Calculations on an ordered monolayer of the carboxylic acid C12H24O2 (R-COOH → RCOO* + ½ H2, R = undecyl) on clean cobalt (0001) surface (5.44 molecules per nm², 2 per cell) with r²SCAN+rVV10 on rev-vdW-DF2 geometries (remark: not checked against measurements; uncertain by about 0.2 μB) yield a change in the ferromagnetic slab's spin magnetic moment on monolayer formation of 0.2 μB per molecule.

Calculations on a Si atom (bonded to 3 H and N) of intact adsorbed SiH3(NMe2) on Ru(0001) with a quarter monolayer of atomic oxygen adsorbed at hcp hollows in a (2×2) arrangement (coverage 0.99 per nm²) with r²SCAN+rVV10 (remark: at best metastable, as a reacted form is lower) yield a d_min(Si–H) of 1.47 Å, a maximum bond distance r_max(Si–H) of 1.49 Å, a d(Si–N) of 1.80 Å and a height relative to the topmost heavy atom of the surface before adsorption of 2.0 Å.

With rev-vdW-DF2//r²SCAN+rVV10, we obtain for the reaction Ru(tmm)(CO)3 → Ru(tmm)(CO)2* + CO (Ru(tmm)(CO)3 = tricarbonyl(trimethylenemethane)ruthenium) at a full inhibitor layer of butanethiol (bound by BuSH + OH* → C4H9S* + H2O; 3.0 per nm²) on hydroxylated (-111) surface of monoclinic ZrO2, with 4.5 bridging OH groups per nm² (1.33 nm² cell) (remark: not checked against measurements; a spectator ligand has slipped on or left its metal; the separated products may be too high) an overall energy change of reaction from isolated reactants to isolated products of 1.55 eV.

Calculations on the etch step (*Si)2(*SiH)SiF + HF(g) → (*Si)(*SiH)SiF2 + *SiH (HF breaking the Si-Si back bond; biaxially strained by -2%) on Si(100)-(2×1):H with one H per dimer atom (1.14 nm² cell) with transition-state theory on HSE06-D3(BJ)//r²SCAN+rVV10 with a ωB97M-V cluster correction (remark: r2SCAN+rVV10 missed its lab check on barriers) yield a log10 of the forward rate per vacant site (s⁻¹) from the gas at a reactant partial pressure of 1 Torr and 25 °C of -20.5, a log10 of the forward rate per vacant site (s⁻¹) from the gas at a reactant partial pressure of 1 Torr and 250 °C of -10.4, a log10 of the forward rate per vacant site (s⁻¹) from the gas at a reactant partial pressure of 1 Torr and 600 °C of -4.9, a log10 of the rate constant in s⁻¹ for passage from the adsorbed state through the TS at 25 °C of -15.8, a log10 of the rate constant in s⁻¹ for passage from the adsorbed state through the TS at 250 °C of -3.6 and a log10 of the rate constant in s⁻¹ for passage from the adsorbed state through the TS at 600 °C of 2.9.

Calculations on an O atom (bonded to N, and to Hf of the surface) of intact adsorbed N2O on hydroxylated m-HfO2(-111) slab with 2.3 singly coordinated and 2.3 bridge-bonded OH groups per nm² of surface (coverage 0.76 per nm²) with r²SCAN ΔSCF on r²SCAN+rVV10 geometries (remark: not checked against measurements) yield an O 1s binding-energy shift excluding final-state relaxation, relative to O bound to N in gaseous N2O of 0.67 eV.

With optB88-vdW//rev-vdW-DF2, we obtain for dissociation of adsorbed CH into C* and H* on Ir(111) (remark: not checked against measurements) a reaction energy at infinite separation of the adsorbed species of 0.50 eV.

With r²SCAN ΔSCF on r²SCAN+rVV10 geometries, we obtain for a Y atom (bonded to 15 C, and to O of the surface) of intact adsorbed Y(MeCp)3 on silanol-terminated SiO2 (α-cristobalite, (101) face) with 4.9 single ≡Si–OH sites per nm² (coverage 0.61 per nm²) (remark: not checked against measurements; less sure for a transition metal in a compound) a core-level Y 3d5/2 binding-energy shift (relative to Y bonded to 15 C in gaseous Y(MeCp)3) of -0.33 eV, an initial-state part of the Y 3d5/2 shift (relative to Y bonded to 15 C in gaseous Y(MeCp)3) of 0.23 eV and a final-state (screening) part of the Y 3d5/2 shift (relative to Y bonded to 15 C in gaseous Y(MeCp)3) of -0.56 eV.

Calculations on a W monomer on Mo(100) with GGA-PBEsol yield a nearest Mo neighbor distance in the transition-state geometry of the most favorable hop of 2.30 Å, a transition-state height above the clean surface's topmost atom, for the lowest-barrier hop of 1.81 Å, a Bader charge at the saddle point of the lowest-barrier hop of -0.15 e and an absolute Hirshfeld spin moment of the adatom at the saddle point of the easiest hop of 0.00 μB.

With r²SCAN, we obtain for a Zn atom (bonded to 4 O; 3.45 Å from the defect) at interstitial H (charge -1; as H on metal; nearest metals In at 1.9 Å, In at 2.1 Å, Ga at 3.1 Å, Ga at 3.1 Å and Zn at 3.4 Å) in amorphous InGaZnO4 with a low mass density of 5.24 g cm⁻³ (remark: not checked against measurements; a learned potential made the glass; usually not the lowest form at this charge; without the cell's charged background, about 0.2 eV higher per unit of positive charge; with the core hole its sign may differ) an initial-state Zn 1s core-level binding energy shift relative to the Zn average in the defect-free film of -0.17 eV and an initial-state zinc 1s core-electron binding energy minus that of the same atom without the defect of -0.14 eV.

Calculations on Cu5Sn2Te7 [C2, #5] (r2SCAN structure, axes b < c < a) with PBEsol + Boltzmann transport with a constant mean free path (remark: not checked against measurements; without dispersion, so weakly bound layers or chains may lie too far apart) yield a [ρ(B) − ρ(0)]/ρ(0) (orbital, B ⊥ J, mean of three axes, Bλ = 100 T nm) of 2.6 %, a [ρ(B) − ρ(0)]/ρ(0) (orbital, B ⊥ J, mean of three axes, Bλ = 1000 T nm) of 54 %, an orbital Δρ∥/ρ0 averaged over three axes at Bℓ = 100 T·nm of 1.7 % and an orbital Δρ∥/ρ0 averaged over three axes at Bℓ = 1000 T·nm of 29 %.

With HISS, we obtain for Na on Ga's site in wurtzite GaN [P63mc] (net spin 3 μB at charge +1 and 2 μB at charge 0) (remark: the spin is unsure; from an extrapolated curve; such barriers missed their lab check, and real ones can be far lower) a ΔEb for electron capture, q = +1 (classical, from potential energy curves along the configuration coordinate) of 2.13 eV and a hole capture barrier Eb (classical, CCD, initial charge state q = 0) of 0.01 eV.

With DD-PBE0, we obtain for the self-trapped-hole peroxide state (q = +2) in a-In-Ga-Zn-O with In:Ga:Zn = 1:1:2 (on atoms within a few Å of an O site at the top of the valence band, originally bonded to Zn at 1.83 Å, Zn at 1.91 Å, Zn at 1.92 Å) (remark: a learned potential made the glass; not checked against measurements, and a related check on crystals missed; one site in one model) a (2+/0) transition level below the conduction band of 2.31 eV and a (2+/0) transition level above the valence band of 1.19 eV.

Calculations on the initial uptake of BCl3 with no inhibitor on clean Si(100)-p(2×2) with buckled dimers vs. amorphous SiO2 with 4.1 OH/nm² (precursor at 10 Pa) with transition-state theory on HSE06-D3(BJ)//r²SCAN+rVV10 (no better than guessing on published processes) (remark: r2SCAN+rVV10 missed its lab check on sticking probabilities; first steps on ideal surfaces, not a film's selectivity; one patch of a glass that a learned potential made; the slab has a lower form; this approach missed its lab check on selectivity; uptake on bare Si may be too high) yield a log10 S at 400 °C (S being the uptake rate on bare Si divided by that on SiO2) of 0.8 and a log10 S at 500 °C (S being the uptake rate on bare Si divided by that on SiO2) of 0.2.

Calculations on an F atom (bonded to C; one of 3 alike) of intact adsorbed CF4 on pristine α-Al2O3(0001) (coverage 0.73 per nm²) with PBEsol ΔSCF on r²SCAN+rVV10 geometries (remark: not checked against measurements) yield a ΔEB(F 1s) relative to C-bonded F in CF4 gas of -0.13 eV.

Calculations on gaseous MoSF3⁺ (singlet, cation of: trifluorosulfidomolybdenum) with ωB97X-D3(BJ) yield a zero-point vibrational energy (ZPVE) of 0.261 eV, a min. harmonic vib. freq. of 187 cm-1 and a highest harmonic frequency of 816 cm-1.

With ωB97M-V//ωB97X-D3(BJ), we obtain for gaseous Mo(PhEt)(CO)3⁻ (anion of: tricarbonyl(ethylbenzene)molybdenum) a spin degeneracy of the electronic ground state of 2.